SrYbCuS3 (Cmcm) | r2SCAN | mean atomic volume 21.5 Å3/atom
Ga4AlN5 (I-4) | r2SCANh | calculated minimum direct energy gap 3.45 eV | volumetric mass density 5.63 g/cm^3 | ΔE vs. competing phases 11 meV per atom [experiment: Al0.2Ga0.8N (alloy, P63mc): optical gap = 3.88 eV (film, n-type, on sapphire, from transmission cut-off near 320 nm, nominal composition, optical transmission)]
rhombohedral NaSmSe2 (R-3m) | PBE | volumetric mass density 5.07 g/cm^3
Tl4CoO4 (P-1) | a learned potential, on a structure that the potential relaxed and DFT didn't | volume of the MLFF-optimized structure without DFT optimization 18.25 Å3/atom | formation energy from a machine-learning potential on its own relaxed structure without DFT relaxation -0.699 eV/atom | MLP-predicted formation energy with respect to competing phases for a structure relaxed by the MLP only, without DFT 158 meV per atom
CsNbO3 (Pbcm) | r2SCAN | shear modulus of elasticity 9 GPa | Young's modulus 23 GPa
orthorhombic MoO2Br2 (Fmm2) | rev-vdW-DF2 | magnetization M 0.00 μB per atom
trigonal MnTi2I6 (P-31m) | r2SCAN+U+rVV10 | mean atomic volume 34.3 Å3/atom
cubic CsPdPb (F-43m) | r2SCAN | calculated electronic band gap 0.27 eV
tetragonal KSb4F13 (I4/m) | r2SCAN+D3 | calculated electronic band gap 5.19 eV
monoclinic CsAgSiCl6 (P2_1) | r2SCAN+rVV10 | volumetric mass density 3.18 g/cm^3 | ΔE vs. competing phases 19 meV per atom | cohesive energy 3.34 eV/atom
Tl2Cr3F9 (P1) | r2SCAN+U | largest atomic magnetic moment 3.08 Bohr magnetons | magnetic polarization J 0.00 T | ferromagnetic stabilization energy relative to the lowest competing magnetic order -2 meV per magnetic atom
monoclinic Gd2O2(SO4) (C2/c) | r2SCAN | calculated minimum direct energy gap 4.86 eV
cubic Ag3PO4 (P-43n) | HSE06 | calculated electronic band gap 1.77 eV
cubic Cs2ThBr6 (Fm-3m) | HSEsol | calculated electronic band gap 5.30 eV
triclinic SnMo6S8 (P-1), spin polarization neglected | r2SCAN | volumetric mass density 5.56 g/cm^3 | cohesive energy 4.80 eV/atom | N(E_F) 0.435 per eV per atom
tetragonal SrPt2Ge2 (I4/mmm) | r2SCAN | ΔH_f -0.79 eV/atom